Simulation summary

optB88-vdW//r2SCAN+rVV10 gives TiBr4 adsorbed on a full inhibitor layer of butanethiol (bound by BuSH → C4H9S* + ½ H2; 5.6 per nm²), less one molecule per cell, on bare TiN(100) surface (1.78 nm² supercell) (remark: not checked against measurements; the reference layer relaxed to a lower form) an energy change on adsorption of the intact molecule (negative if bound) of -0.61 eV.